First-principles data

UVMoO6 (Cm) was studied in PBEsol (remark: doubtful), where its theoretical band gap equals 0.00 eV. Within HSE06+D3, a 2D form of ordered In0.5Al0.5Cl3 (C2) (thickness of 2 layers) is found to have a theoretical band gap of 5.40 eV. Within HSE06, a (110)-oriented film of ScSbSe (about 11 Å thick, orientation given in the ordered crystal's axes, with aluminum in place of the outermost scandium) is found to have a theoretical band gap of 0.00 eV. The (100) surface of Ru2CoNiAl4 (I4/mmm) (slab thickness = 10.4 Å) was studied in TM, where its theoretical band gap equals 0.00 eV.